Al self-diffusion along the Σ9 (114)[1-10] symmetric tilt grain boundary in fcc Al / r2SCAN (remark: this method missed its lab check) / migration barrier of the Al vacancy (along [1-10]) 0.31 eV / migration barrier of the Al vacancy (along [22-1]) 0.73 eV / migration barrier of the Al self-interstitial (along [1-10]) 0.00 eV / migration barrier of the Al self-interstitial (along [22-1]) 2.46 eV